Calculated properties

We ran HSE06 + spin-orbit coupling on the InAs–In0.0625Al0.9375Sb heterointerface, coherently strained to (001)-oriented In0.75Al0.25As and found that its conduction band offset (In0.0625Al0.9375Sb relative to InAs) is 1.21 eV, its valence band offset (InAs relative to In0.0625Al0.9375Sb) is -0.327 eV, its calculated energy gap of InAs is 0.316 eV and its calculated energy gap of In0.0625Al0.9375Sb is 1.20 eV.

When In0.125Ga0.875Sb/Al0.25Ga0.75Sb on GaSb(001) is calculated with HSE06 + spin-orbit coupling, the conduction band offset (Al0.25Ga0.75Sb relative to In0.125Ga0.875Sb) is 0.270 eV, the valence band offset (In0.125Ga0.875Sb relative to Al0.25Ga0.75Sb) is 0.157 eV, the calculated energy gap of In0.125Ga0.875Sb is 0.453 eV and the calculated energy gap of Al0.25Ga0.75Sb is 0.880 eV.

When the Si0.78125Ge0.21875–Ge heterointerface, coherently strained to (110)-oriented Si0.5Ge0.5 is calculated with HSE06 + spin-orbit coupling, the conduction band offset (Ge relative to Si0.78125Ge0.21875) is 0.269 eV, the valence band offset (Si0.78125Ge0.21875 relative to Ge) is -0.708 eV, the calculated energy gap of Si0.78125Ge0.21875 is 0.988 eV and the calculated energy gap of Ge is 0.548 eV.

We ran HSE06 + spin-orbit coupling on the Ge0.875Sn0.125–Si heterointerface, coherently strained to (001)-oriented Si0.5Ge0.5 and found that its conduction band offset (Si relative to Ge0.875Sn0.125) is -0.544 eV, its valence band offset (Ge0.875Sn0.125 relative to Si) is 1.04 eV and its calculated energy gap of Si is 0.793 eV.

We ran a dielectric-dependent hybrid + spin-orbit coupling on PbTiO3/CaSn0.5Ge0.5O3 on NaSbO3(001) (remark: this method failed a lab check: barrier for electrons) and found that its conduction band offset (CaSn0.5Ge0.5O3 relative to PbTiO3) is 0.757 eV.

When the In0.3125Ga0.6875Sb–In0.25Al0.75As0.5Sb0.5 heterointerface, coherently strained to (001)-oriented In0.125Al0.875Sb is calculated with HSE06 + spin-orbit coupling, the conduction band offset (In0.25Al0.75As0.5Sb0.5 relative to In0.3125Ga0.6875Sb) is 0.391 eV, the valence band offset (In0.3125Ga0.6875Sb relative to In0.25Al0.75As0.5Sb0.5) is 0.508 eV, the calculated energy gap of In0.3125Ga0.6875Sb is 0.299 eV and the calculated energy gap of In0.25Al0.75As0.5Sb0.5 is 1.20 eV.

When the In0.5625Ga0.4375As–In0.25Al0.75As0.8125Sb0.1875 heterointerface, coherently strained to (001)-oriented InP is calculated with HSE06 + spin-orbit coupling, the conduction band offset (In0.25Al0.75As0.8125Sb0.1875 relative to In0.5625Ga0.4375As) is 0.877 eV, the valence band offset (In0.5625Ga0.4375As relative to In0.25Al0.75As0.8125Sb0.1875) is 0.173 eV, the calculated energy gap of In0.5625Ga0.4375As is 0.601 eV and the calculated energy gap of In0.25Al0.75As0.8125Sb0.1875 is 1.65 eV.

We ran HSE06 + spin-orbit coupling on the InAs0.9375Sb0.0625–In0.4375Ga0.5625Sb heterointerface, coherently strained to (110)-oriented InAs and found that its conduction band offset (In0.4375Ga0.5625Sb relative to InAs0.9375Sb0.0625) is 0.848 eV and its calculated energy gap of InAs0.9375Sb0.0625 is 0.221 eV.